Simulation summary

## ordered Ga0.5Al0.5N (space group R3m), 12% unlike-species pairs, R3m ordering
SevenNet-0 (machine-learned potential) results
E − E(R3m order, 38% unlike pairs): 6.074 meV/atom